NbSi₃C₄ in P3m1 was studied in PW91, where its enthalpy of formation equals -0.1 eV/atom.